DFT results

At the SevenNet-l3i5 (machine-learned potential) level, Ba₂LuRuO₆ [P4/mmm] shows an elastic stiffness coefficient c44 of 57.00 GPa, a Poisson's ratio (Hill) of 0.274, an aggregate compressional wave velocity V_P of 5.411 km s⁻¹, an isotropic aggregate V_S of 3.018 km s⁻¹ and a Debye temperature Θ_D from the average sound velocity of 407.8 K. At the PBEsol0 level, CuIn₂SbSe₂ [I4̄m2] shows a theoretical minimum direct energy gap of 0.850 eV. At the WC level, LaY4LuO9 [Cm] (remark: doubtful: it includes the strain energy of another functional's geometry) shows an enthalpy of formation of -3.76 eV atom⁻¹. According to PBEsol, Mn₆ZnSn [P6̄m2] (remark: not the ground state) has a ρ_calc of 8.732 g/cm3, an average nearest-neighbor distance of 2.442 angstrom, an a of 5.214 angstrom, a unit-cell parameter c of 4.149 angstrom and an average of the 12 shortest interatomic distances from the Sn site of 2.643 angstrom. At the PET-OMAD-S (machine-learned potential) level, Sb2PBi [I-42d] shows a lowest zone-center optical phonon frequency (negative if imaginary) of -31.34 cm⁻¹. According to r²SCAN, BeZn₃Se₄ [P4̄3m] (+3% axial strain along [001] at fixed cross-section) has a theoretical VBM–CBM gap of 2.29 eV. According to vdW-DF, PbZnS2 [R-3m] (at 1.5 GPa) has a V/N of 22.4 Å3/atom. At the HSE06 level, NaNbS₂ [P6̄m2] shows an electron effective mass m* of 0.52 m_e. According to MS-PBEl, PbMn₂F₆ [P3̄1m] (remark: doubtful: it includes the strain energy of another functional's geometry) has an enthalpy of formation of -2.36 eV atom⁻¹. At the LDA level, Hf₂ZrTiO₈ [P4̄2m] (remark: doubtful) shows a m_h* (harmonic average over directions) of 2.198 m_e. At the r2SCAN-L level, Bi3SbS3 [P21/m] (+1% biaxial strain in the (100) plane) shows a theoretical minimum direct energy gap of 0.824 eV. At the PET-MAD-S 1.6 (machine-learned potential) level, wadsleyite-type zinc orthosilicate (-2.4% isotropic strain within the (100) plane) shows an E_strained − E_unstrained of 11.28 meV/atom and an average in-plane normal stress (+ tensile, − compressive) of -7.868 GPa. At the CHGNet 0.3.0+D3(BJ) (machine-learned potential) level, CsRbWO4 [I-4] (remark: without LO-TO splitting) shows a highest Γ-point phonon frequency of 855 cm⁻¹. At the HSE06 level, TiSn2O6 [P-31m] (P-31m order with 33% unlike pairs) (remark: doubtful: it includes the strain energy of another functional's geometry) shows a total energy with respect to the P3̄1m configuration with 67% unlike-atom pairs of -72.33 meV/atom. According to Tersoff (force field), SiGe [P6̄m2] has a V/N of 21.3 Å3/atom. At the HSE06+D3 level, SiNH₆F [R3m] (at a pressure of 1 GPa) (remark: doubtful: two programs disagree under rev-vdW-DF2) shows a unit-cell parameter c of 14.79 angstrom and a min. H–1NN distance of 1.051 angstrom.